{"formula": "Hf0.5Zr0.5O2 in the polar orthorhombic Pca2_1 structure with V replacing 12.5% of the cations and 3.12% of the cation sites left empty for charge compensation", "case": "stress-free, one Zr14Hf13V4O64 SQS, most favourable unconstrained ferroelectric reversal path identified in a cell of 32 f.u.", "xc": "HSE06 on r2SCAN+rVV10 geometries", "remark": "not checked against measurements", "energy barrier for polarization reversal [meV per formula unit]": 35.2}